SrAg₂Al₂ (I4/mmm)
functional: HSE06
calculated band gap: 0.00 eV